Computed values

Q: What does the study of a defect (r2SCAN, against HSE06's band edges) give for a nitrogen vacancy defect in beta-Si3N4?
A: The defect formation energy E_f (EF at midgap, most favorable chemical potentials) is 3.55 eV.

Q: What does r2SCAN+rVV10 give for Ca3RhBi3 (space group Pnma)?
A: The net magnetic moment μ is 0.00 μB per atom.